crystal, system, method, remark, result
a shorted capacitor of tetragonal (P4mm) KNbO3 (001) between TiN(001) electrodes, "16 cation planes thick, ending in NbO2 below and KO above, rock-salt TiN strained to fit the film, started as one domain, polarized toward the top interface, polarity named as it started, planes counted from the interface that the polarization points away from", r²SCAN+rVV10, "not checked against measurements; the electrode is strained by up to 6.0%; the film split into two opposed domains, so its polarization and field are only means", "layer-projected DOS at the Fermi energy, cation layer 7 0.80 per eV per cation; layer-projected DOS at the Fermi energy, cation layer 8 0.012 per eV per cation; layer-projected DOS at the Fermi energy, cation layer 9 1.0 per eV per cation; layer-projected DOS at the Fermi energy, cation layer 10 0.012 per eV per cation; layer-projected DOS at the Fermi energy, cation layer 11 0.76 per eV per cation; layer-projected DOS at the Fermi energy, cation layer 12 0.0084 per eV per cation"
wurtzite Al0.67Sc0.33N(0001) capacitor with short-circuited Pt(111) electrodes, "8 cation planes thick, ordered alloy with zigzag chains of the rarer cation, fcc Pt strained to fit the film, abrupt single-domain model, polarized from bottom to top, with one N vacancy in the layer of cation plane 5 from the bottom, one per 55 Å², neutral cell, planes counted from the interface that the polarization points away from", r²SCAN+rVV10, not checked against measurements, "layer-projected DOS at the Fermi energy, cation layer 7 0.0080 per eV per cation; layer-projected DOS at the Fermi energy, cation layer 8 0.018 per eV per cation"
zero-bias junction of FE ZrO2(001) (Pca2_1) with Ti-terminated TiN(111) on both sides, "8 cation planes thick, rock-salt TiN strained to fit the film, abrupt single-domain model, polarization counted from cubic fluorite, with 1/2 N added for each outermost cation at its top interface, polarized toward the top interface, planes counted from the interface that the polarization points away from", r²SCAN+rVV10, not checked against measurements, "layer-projected DOS at the Fermi energy, cation layer 7 0.049 per eV per cation; layer-projected DOS at the Fermi energy, cation layer 8 0.18 per eV per cation"
a shorted capacitor of wurtzite AlN (0001) between Ru(0001) electrodes, "8 cation planes thick, hcp Ru strained to fit the film, abrupt single-domain model, with 1/3 H added for each outermost cation at its top interface, polarized toward the top interface, planes counted from the interface that the polarization points away from", r²SCAN+rVV10, not checked against measurements, "layer-projected DOS at the Fermi energy, cation layer 7 0.0043 per eV per cation; layer-projected DOS at the Fermi energy, cation layer 8 0.015 per eV per cation"
zero-bias junction of FE Hf0.5Zr0.5O2(001) (Pca2_1) with O-terminated RuO2(100) on both sides, "8 cation planes thick, ordered alloy, rutile RuO2 strained to fit the film, abrupt single-domain model, polarization counted from cubic fluorite, with 1/2 O added for each outermost cation at its top interface, polarized toward the top interface, planes counted from the interface that the polarization points away from", r²SCAN+rVV10, not checked against measurements, "layer-projected DOS at the Fermi energy, cation layer 7 0.0030 per eV per cation; layer-projected DOS at the Fermi energy, cation layer 8 0.048 per eV per cation"
a shorted capacitor of polar (Pca21) Hf0.5Zr0.5O2 (001) between Au(110) electrodes, "8 cation planes thick, ordered alloy, fcc Au strained to fit the film, abrupt single-domain model, polarization counted from cubic fluorite, planes counted from the interface that the polarization points away from", r²SCAN+rVV10, not checked against measurements; the electrode is strained by up to 6.0%; an electrode reconstructed, "layer-projected DOS at the Fermi energy, cation layer 7 0.0021 per eV per cation; layer-projected DOS at the Fermi energy, cation layer 8 0.040 per eV per cation"
hexagonal wurtzite Al0.67Sc0.33N(0001) slab between the Ti-terminated (111) surfaces of two TiN electrodes shorted together, "8 cation planes thick, ordered alloy with zigzag chains of the rarer cation, rock-salt TiN strained to fit the film, abrupt single-domain model, with Mo in place of the metal of the electrode's first plane at its top interface, polarized away from the top interface, planes counted from the interface that the polarization points away from", r²SCAN+rVV10, not checked against measurements; the electrode is strained by up to 5.6%; an electrode reconstructed, "layer-projected DOS at the Fermi energy, cation layer 7 0.0080 per eV per cation; layer-projected DOS at the Fermi energy, cation layer 8 0.038 per eV per cation"
WSi2(110)/w-AlN(0001)/WSi2(110) heterostructure under short-circuit boundary conditions, "8 cation planes thick, tetragonal WSi2 strained to fit the film, abrupt single-domain model, polarized from bottom to top, with one N moved from the film's outermost layer into the electrode at the top interface, one per 75 Å², neutral cell, planes counted from the interface that the polarization points away from", r²SCAN+rVV10, not checked against measurements; an electrode reconstructed, "layer-projected DOS at the Fermi energy, cation layer 7 0.0047 per eV per cation; layer-projected DOS at the Fermi energy, cation layer 8 0.015 per eV per cation"
a shorted capacitor of tetragonal (P4mm) BaTiO3 (001) between O-ended RuO2(110) electrodes, "11 cation planes thick, ending in TiO2, rutile RuO2 strained to fit the film, abrupt single-domain model, polarity named as it started, planes counted from the interface that the polarization points away from", r²SCAN+rVV10, "not checked against measurements; the film didn't stay uniform, so its phase and any polarization are only the starting ones", "layer-projected DOS at the Fermi energy, cation layer 7 7.7e-05 per eV per cation; layer-projected DOS at the Fermi energy, cation layer 8 1.8e-05 per eV per cation; layer-projected DOS at the Fermi energy, cation layer 9 0.0011 per eV per cation; layer-projected DOS at the Fermi energy, cation layer 10 0.00098 per eV per cation; layer-projected DOS at the Fermi energy, cation layer 11 0.066 per eV per cation"